InN, temperature: 300, grain: 20 by r2SCAN+rVV10 => share of the heat-carrying phonons' scattering that is by four-phonon collisions at 300 K by the Boltzmann equation in r2SCAN 10.0 %, free path beyond which half of the heat is carried at 300 K by the Boltzmann equation in r2SCAN 273.3 nm
MgVS₂ [No. 166], temperature: 300, grain: 20 by r2SCAN+rVV10 => share of the heat-carrying phonons' scattering that is by four-phonon collisions at 300 K by the Boltzmann equation in r2SCAN 16.8 %, free path beyond which half of the heat is carried at 300 K by the Boltzmann equation in r2SCAN 20.3 nm
Zn₄B₆O₁₃ [No. 217], temperature: 300 by r2SCAN => share of the heat-carrying phonons' scattering that is by four-phonon collisions at 300 K by the Boltzmann equation in r2SCAN 4.2 %
AlTa₃S₆ [No. 182], temperature: 300 by r2SCAN => share of the heat-carrying phonons' scattering that is by four-phonon collisions at 300 K by the Boltzmann equation in r2SCAN 3.1 %, free path beyond which half of the heat is carried at 300 K by the Boltzmann equation in r2SCAN 91.2 nm
Nd₃HgHf₃SbO₁₄ [No. 152], temperature: 300 by r2SCAN => share of the heat-carrying phonons' scattering that is by four-phonon collisions at 300 K by the Boltzmann equation in r2SCAN 10.0 %, free path beyond which half of the heat is carried at 300 K by the Boltzmann equation in r2SCAN 52.5 nm
CuV₂O₆ [No. 14], temperature: 300 by r2SCAN => share of the heat-carrying phonons' scattering that is by four-phonon collisions at 300 K by the Boltzmann equation in r2SCAN 7.3 %, free path beyond which half of the heat is carried at 300 K by the Boltzmann equation in r2SCAN 14.3 nm
RbNaAl₂(CN₂)₄ [No. 18], temperature: 300 by r2SCAN => share of the heat-carrying phonons' scattering that is by four-phonon collisions at 300 K by the Boltzmann equation in r2SCAN 28.3 %, free path beyond which half of the heat is carried at 300 K by the Boltzmann equation in r2SCAN 3.6 nm
LuBeCrO₄ [No. 62], temperature: 300 by r2SCAN => share of the heat-carrying phonons' scattering that is by four-phonon collisions at 300 K by the Boltzmann equation in r2SCAN 2.7 %, free path beyond which half of the heat is carried at 300 K by the Boltzmann equation in r2SCAN 124.2 nm
Mn₃GeO₈ [No. 65], temperature: 300 by r2SCAN => share of the heat-carrying phonons' scattering that is by four-phonon collisions at 300 K by the Boltzmann equation in r2SCAN 3.0 %, free path beyond which half of the heat is carried at 300 K by the Boltzmann equation in r2SCAN 86.7 nm
ScMo(BO₃)₂ [No. 148], temperature: 300 by r2SCAN => share of the heat-carrying phonons' scattering that is by four-phonon collisions at 300 K by the Boltzmann equation in r2SCAN 3.4 %, free path beyond which half of the heat is carried at 300 K by the Boltzmann equation in r2SCAN 53.8 nm
ScAl₂V₈(BO₃)₁₁ [No. 155], temperature: 300 by r2SCAN => share of the heat-carrying phonons' scattering that is by four-phonon collisions at 300 K by the Boltzmann equation in r2SCAN 2.6 %, free path beyond which half of the heat is carried at 300 K by the Boltzmann equation in r2SCAN 49.5 nm
MgCd₂V₂O₈ [No. 14], temperature: 300 by r2SCAN => share of the heat-carrying phonons' scattering that is by four-phonon collisions at 300 K by the Boltzmann equation in r2SCAN 24.4 %, free path beyond which half of the heat is carried at 300 K by the Boltzmann equation in r2SCAN 1.5 nm
BeAlB [No. 216], temperature: 300, grain: 20 by r2SCAN => share of the heat-carrying phonons' scattering that is by four-phonon collisions at 300 K by the Boltzmann equation in r2SCAN 5.4 %, free path beyond which half of the heat is carried at 300 K by the Boltzmann equation in r2SCAN 77.5 nm
HfTe₅ [No. 63], temperature: 300 by r2SCAN+rVV10 => share of the heat-carrying phonons' scattering that is by four-phonon collisions at 300 K by the Boltzmann equation in r2SCAN 9.8 %, free path beyond which half of the heat is carried at 300 K by the Boltzmann equation in r2SCAN 19.8 nm
Tb4Fe2O9 [P21/c], temperature: 300 by r2SCAN => share of the heat-carrying phonons' scattering that is by four-phonon collisions at 300 K by the Boltzmann equation in r2SCAN 11.0 %, free path beyond which half of the heat is carried at 300 K by the Boltzmann equation in r2SCAN 34.6 nm
BaPdO₃ [No. 185], temperature: 300 by r2SCAN => share of the heat-carrying phonons' scattering that is by four-phonon collisions at 300 K by the Boltzmann equation in r2SCAN 5.6 %, free path beyond which half of the heat is carried at 300 K by the Boltzmann equation in r2SCAN 20.9 nm
CaBi2O6 [P42/mnm], temperature: 300, grain: 50 by r2SCAN => share of the heat-carrying phonons' scattering that is by four-phonon collisions at 300 K by the Boltzmann equation in r2SCAN 11.7 %, free path beyond which half of the heat is carried at 300 K by the Boltzmann equation in r2SCAN 53.1 nm, share of the lattice thermal conductivity in r2SCAN at 300 K that is left in grains of 50 nm 51 %
AlMo(BO₃)₂ [No. 148], temperature: 300 by r2SCAN => share of the heat-carrying phonons' scattering that is by four-phonon collisions at 300 K by the Boltzmann equation in r2SCAN 2.2 %, free path beyond which half of the heat is carried at 300 K by the Boltzmann equation in r2SCAN 92.6 nm
CsNaGd₂S₄ [No. 166], temperature: 300 by r2SCAN+rVV10 => share of the heat-carrying phonons' scattering that is by four-phonon collisions at 300 K by the Boltzmann equation in r2SCAN 10.6 %, free path beyond which half of the heat is carried at 300 K by the Boltzmann equation in r2SCAN 20.3 nm
ordered Sn₀.₇₅Ge₀.₂₅ [No. 122], temperature: 300 by r2SCAN => share of the heat-carrying phonons' scattering that is by four-phonon collisions at 300 K by the Boltzmann equation in r2SCAN 13.0 %, free path beyond which half of the heat is carried at 300 K by the Boltzmann equation in r2SCAN 484.9 nm
ScV(BO₃)₂ [No. 148], temperature: 300 by r2SCAN => share of the heat-carrying phonons' scattering that is by four-phonon collisions at 300 K by the Boltzmann equation in r2SCAN 3.7 %, free path beyond which half of the heat is carried at 300 K by the Boltzmann equation in r2SCAN 35.8 nm, ratio of the lattice thermal conductivity to the linear expansion at 300 K in r2SCAN 3.85 MW/m
WSi₄As₂P₄ [No. 187], temperature: 300 by r2SCAN+rVV10 => share of the heat-carrying phonons' scattering that is by four-phonon collisions at 300 K by the Boltzmann equation in r2SCAN 10.3 %, free path beyond which half of the heat is carried at 300 K by the Boltzmann equation in r2SCAN 255.7 nm
CrSiS₃ [No. 12], temperature: 300 by r2SCAN+rVV10 => share of the heat-carrying phonons' scattering that is by four-phonon collisions at 300 K by the Boltzmann equation in r2SCAN 4.0 %, free path beyond which half of the heat is carried at 300 K by the Boltzmann equation in r2SCAN 127.6 nm
pyrite-type NiSe₂, temperature: 300 by r2SCAN => share of the heat-carrying phonons' scattering that is by four-phonon collisions at 300 K by the Boltzmann equation in r2SCAN 11.4 %, free path beyond which half of the heat is carried at 300 K by the Boltzmann equation in r2SCAN 22.0 nm
Al₂VS₄ [No. 164], temperature: 300 by r2SCAN+rVV10 => share of the heat-carrying phonons' scattering that is by four-phonon collisions at 300 K by the Boltzmann equation in r2SCAN 7.0 %, free path beyond which half of the heat is carried at 300 K by the Boltzmann equation in r2SCAN 70.8 nm
vaterite LuBO3 [C2/c], temperature: 300 by r2SCAN => share of the heat-carrying phonons' scattering that is by four-phonon collisions at 300 K by the Boltzmann equation in r2SCAN 7.8 %, free path beyond which half of the heat is carried at 300 K by the Boltzmann equation in r2SCAN 76.2 nm
Bi2Ta3Nb3S12 [P-62m], temperature: 300 by r2SCAN => share of the heat-carrying phonons' scattering that is by four-phonon collisions at 300 K by the Boltzmann equation in r2SCAN 6.4 %, free path beyond which half of the heat is carried at 300 K by the Boltzmann equation in r2SCAN 45.9 nm
cubic SrMnO₃, temperature: 300 by r2SCAN => share of the heat-carrying phonons' scattering that is by four-phonon collisions at 300 K by the Boltzmann equation in r2SCAN 11.1 %, free path beyond which half of the heat is carried at 300 K by the Boltzmann equation in r2SCAN 5.8 nm
RbMoBr4 [P21/c], temperature: 300 by r2SCAN => share of the heat-carrying phonons' scattering that is by four-phonon collisions at 300 K by the Boltzmann equation in r2SCAN 21.9 %, free path beyond which half of the heat is carried at 300 K by the Boltzmann equation in r2SCAN 3.2 nm
Pb₈NiSi₆O₂₁ [No. 167], temperature: 300 by r2SCAN => share of the heat-carrying phonons' scattering that is by four-phonon collisions at 300 K by the Boltzmann equation in r2SCAN 20.0 %, free path beyond which half of the heat is carried at 300 K by the Boltzmann equation in r2SCAN 9.1 nm
NaLaMn₂As₂O [No. 129], temperature: 300 by r2SCAN => share of the heat-carrying phonons' scattering that is by four-phonon collisions at 300 K by the Boltzmann equation in r2SCAN 7.1 %, free path beyond which half of the heat is carried at 300 K by the Boltzmann equation in r2SCAN 23.9 nm
TiVO3 [R-3], temperature: 300 by r2SCAN => share of the heat-carrying phonons' scattering that is by four-phonon collisions at 300 K by the Boltzmann equation in r2SCAN 3.0 %, free path beyond which half of the heat is carried at 300 K by the Boltzmann equation in r2SCAN 56.9 nm